Calculated properties

When an O atom (bonded to 3 In; 3.83 Å from the defect) at interstitial H (charge -1; as a hydroxyl; nearest metals Ga at 2.4 Å, In at 2.8 Å, In at 3.0 Å, In at 3.1 Å and In at 3.1 Å) in In-Ga-Zn oxide (amorphous, 10:1:1 metal atomic ratio) is calculated with DFT-r2SCAN (remark: not checked against measurements; a learned potential made the glass; metals trap two of the electrons, and in HSE06 such forms are almost never as stable as charge +1; includes a lasting rearrangement of the glass; without the cell's charged background, about 0.2 eV higher per unit of positive charge; with the core hole its sign may differ), the ΔE<sub>B</sub>(O 1s, initial state) with respect to the pristine-film O average is -0.22 eV and the O 1s binding energy shift in the initial-state approximation, relative to the same atom without the defect is 0.07 eV.

When HfI4 adsorbed on a full inhibitor layer of 3-hexyne (bound by hexyne → C6H9* + ½ H2; 3.4 per nm²), less one molecule per cell, on bare W(110) surface (lateral cell area 1.48 nm², under 10 Pa of gas) is calculated with transition-state theory on r²SCAN+rVV10 (remark: not checked against measurements; with estimated vibrations), the log10(equilibrium coverage) of the molecularly adsorbed species at 250 °C, as a fraction of sites and with reactions neglected is -7.0.

We ran CCSD(T)//ωB97X-D3(BJ) on the gas-phase ion-pair formation e⁻ + SnH3(OiPr) → SnH2(OiPr)⁺ + H⁻ + e⁻ (remark: not checked against measurements) and found that its minimum energy thermochemically required for the reaction at 0 K is 9.55 eV.

We ran DFT-PBEsol on δ′-Al<sub>3</sub>Li [Pm-3m, No. 221] (remark: not checked against measurements) and found that its (ħω_p)² is 75.9 eV².

When the band of the antisymmetric C-H stretch of CH3 bonded to N (the highest in wavenumber of 3 such; one mode per cell) at the reacting site after the step O-H* + O-Hf(C5H5)(NMe2)2* → (O)2Hf(C5H5)(NMe2)* + HNMe2 (earlier: HfCp(NMe2)3 binds at O-H and loses NMe2 as HNMe2) on a-SiO<sub>2</sub> with 4.1 surface OH sites per nm² (1.5 nm² per periodic cell) is calculated with rev-vdW-DF2 (remark: not checked against measurements; one small patch, and a learned potential made the glass; the product may have lower forms), the IR intensity per cell from the dynamic dipole normal to the surface is 1.4 km/mol.

When the gas-phase dissociative electron attachment e⁻ + GeCl3(OH) → GeCl3⁻ + OH is calculated with B2GP-PLYP-D3(BJ)//ωB97X-D3(BJ) (remark: not checked against measurements), the minimum energy thermochemically required for the reaction at 0 K is 0.34 eV.

We ran r²SCAN-D4//ωB97X-D3(BJ) on the dissociation of CH<sub>2</sub>Br into CH<sub>2</sub> and Br in the gas phase (remark: not checked against measurements) and found that its ΔE<sub>diss</sub>(0 K) is 3.40 eV.

We ran DFT-r2SCAN on P replacing Si at the (131) twin boundary in C54-phase TiSi<sub>2</sub> (substituting on the most open Si site, one solute atom per 0.73 nm², with a the shortest axis and c the longest) (remark: not checked against measurements) and found that its E<sub>seg</sub> vs. substitutional solute in bulk TiSi<sub>2</sub> (E<sub>seg</sub> < 0: segregation favored) is 0.16 eV.

When an O atom (bonded to 3 In and 1 Zn at 1.98 to 2.17 Å) in In-Ga-Zn oxide (amorphous, 5:1:3 metal atomic ratio) (pristine, quenched model 4) is calculated with LAK on r²SCAN geometries (remark: such values missed their lab check; a learned potential made the glass), the ¹⁷O quadrupolar coupling constant C_Q is 1.57 MHz.

We ran ωB97M-V/SMD//B3LYP-D4 with no outer waters on the formation of [Zn(HS)(H<sub>2</sub>O)<sub>4</sub>]⁺ from [Zn(H<sub>2</sub>O)<sub>6</sub>]²⁺ and HS⁻ with release of 2 H<sub>2</sub>O in aqueous solution (ligand, in any protonation state: sulfide) (remark: this method missed its lab check; the method's mean absolute error on like measurements is 8.1 log units) and found that its log₁₀ K<sub>bind</sub> (25 °C) is 12.9 and its Δ<sub>r</sub>G° at 25 °C is -73.7 kJ/mol.

We ran DFT-r2SCAN on an O atom (bonded to 2 In and 1 Zn; to 2 In and 2 Zn without the defect; 2.70 Å from the defect) at interstitial H (charge +1; as a hydroxyl; nearest metals Zn at 2.5 Å, In at 2.6 Å, Ga at 3.0 Å, In at 3.0 Å and In at 3.2 Å) in amorphous InGaZnO<sub>4</sub> (remark: such values missed their lab check; a learned potential made the glass; includes a lasting rearrangement of the glass) and found that its ¹⁷O quadrupolar coupling constant C_Q is 4.12 MHz and its asymmetry parameter η of the electric field gradient tensor is 0.60.

We ran optB88-vdW//r²SCAN+rVV10 on the reaction [C5H6O2]H* + Hf(NEtMe)4 → [C5H6O2]Hf(NEtMe)3* + HNEtMe (Hf(NEtMe)4 = tetrakis(ethylmethylamido)hafnium) at a full inhibitor layer of acetylacetone (enol) (bound by Hacac → C5H7O2* + ½ H2; 2.5 per nm²) on bare Ru(0001) surface (in-plane cell area 1.57 nm²) (remark: not checked against measurements) and found that its energy change of reaction from isolated reactants to adsorbed products is -1.74 eV and its ΔE<sub>rxn</sub> (separated reactants → separated products) is -0.96 eV.